{"compound": "triclinic GaKBr₆", "space_group": "P1", "method": "r²SCAN+rVV10 shifted to the HSE06 gap", "Abbe number": 12}
{"compound": "GaAs(111)B (F-43m) deposited on AlAs(111)A (F-43m), coincidence cell 3", "method": "r²SCAN+rVV10", "interface dipole [eV]": 0.47}
{"compound": "hexagonal Sr₃N", "space_group": "P6₃/mcm", "method": "r²SCAN+rVV10", "net moment [μB per atom]": 0.00}
{"compound": "tetragonal Al₄AuAg₃La₂", "space_group": "P-4m2", "method": "r2SCAN meta-GGA", "quadrupole coupling size (Au) [MHz]": 144, "highest NQR line (Au) [MHz]": 72.2}